Simulation summary

HSE06 on r2SCAN+rVV10 geometries run on polar o-HfO2 with 9.38% of the cations replaced by Co and 4.69% of the O sites left vacant as compensation, stress-free, single Hf29Co3O61 special quasirandom structure, lowest-barrier path found without constraints for polarization reversal in 32 formula units (remark: not checked against measurements) finished: polarisation switching barrier = 17.9 meV per formula unit
r2SCAN on HSE06 geometries run on α-Al2O3, arsenic substituting for oxygen, charge 0, spin 1/2, about C2 symmetry, nucleus: As with 4 Al at 2.15 to 2.28 Å, part of the defect and with the most spin finished: ⁷⁵As NQCC = 347 MHz, Voronoi atomic spin population ρ = 0.590 electrons
DFT (r2SCAN) run on reduced-density amorphous InGaZnO4 (ρ = 5.24 g cm⁻³), O atom (bonded to 1 In and 3 Zn; 3.98 Å from the defect) at an O vacancy holding two H (charge +2; as one H on metal and a hydroxyl; the missing O was bonded to 2 Ga and 1 Zn; nearest metals Ga at 1.7 Å, Ga at 1.9 Å, In at 4.0 Å, Ga at 4.0 Å and Zn at 4.2 Å) (remark: not checked against measurements; a learned potential made the glass; without the cell's charged background, about 0.2 eV higher per unit of positive charge; with the core hole its sign may differ) finished: initial-state O 1s core-level binding energy shift relative to the O average in the defect-free film = 0.21 eV, initial-state contribution to the O 1s binding energy shift, referenced to the same atom with no defect present = 0.08 eV
DFT (r2SCAN) run on Al (space group #225), substitutional Ti-P pair (both on Al sites), 108-site cell, d_pair = 4.66 Å, site-to-site distance 4.88 Å, 2 host neighbors in common finished: relaxation volume change ΔV_rel on pairing = 0.8 Å^3, maximum host-atom displacement = 0.04 Å, partial charge on titanium from Bader analysis = 0.92 e, minimum Ti-Al distance = 2.79 Å, Ti off-site displacement = 0.03 Å, partial charge on phosphorus from Bader analysis = -1.95 e
PBEsol + Landauer transport run on Co at the Σ5 (210)[001] symmetric tilt grain boundary of Rh (fcc), substitutional solute on the Rh site, 1.24 atoms nm⁻² (remark: the same calculation in r2SCAN missed its lab check on pure metals' clean boundaries; what a magnetic solute adds depends strongly on the functional; may not be converged) finished: specific resistance, ↑ spin channel only = 0.703 fΩ m², RA_↓ = 0.681 fΩ m²
DFT-PBEsol run on anatase TiO2:Zn (1 Zn replacing Ti, 1 O vacancy, 12-formula-unit cell), most stable of the configurations considered, cell and ions relaxed without stress, Cm (No. 8), a ≤ b along the ideal anatase axes (remark: the same calculation in PBEsol on the r2SCAN+rVV10 structure missed its lab check) finished: optical dielectric constant ε_opt (E ∥ a) = 6.37, high-frequency dielectric constant along b = 5.86, optical permittivity ε∞ along c = 5.89
hybrid DFT (HSE06) run on ZrO2 (space group Pca21), interstitial Ti (remark: a lower state may be missing; less sure for a partly filled d or f shell; a charge may not be stable; the host's gap may be too narrow; this method missed its lab check) finished: (+2/+1) thermodynamic transition level above the valence band edge = 4.18 eV, (+2/+1) thermodynamic transition level below the conduction band edge = 1.35 eV, (+1/0) thermodynamic transition level above the valence band edge = 4.37 eV, (+1/0) thermodynamic transition level below the conduction band edge = 1.16 eV
transition-state theory on PBEsol with r2SCAN+rVV10's prefactor run on Ir/Cu(110) (single adatom) (remark: the same calculation in r2SCAN+rVV10 missed its lab check on barriers; the adatom is metastable, as it's lower once it enters or rearranges the surface) finished: site-to-site jump frequency per path along the second-easiest direction at 25 °C = 3.8e-32 s⁻¹, site-to-site jump frequency per path along the second-easiest direction at 100 °C = 2.7e-23 s⁻¹, site-to-site jump frequency per path along the second-easiest direction at 250 °C = 3.2e-13 s⁻¹, site-to-site jump frequency per path along the second-easiest direction at 400 °C = 1.3e-07 s⁻¹